compound	space group	functional	basal-plane resistivity due to electron-phonon scattering at 300 K [micro-ohm cm]	c-axis electron-phonon resistivity at 300 K [micro-ohm cm]	e-ph coupling constant	electron MFP at 300 K [nm]
ZnPtPd2	P4/mmm	r2SCAN meta-GGA	14.37	12.87	0.472	6.617
AgZn2Al	I-4m2	r2SCAN meta-GGA	7.912	9.725	0.574	10.11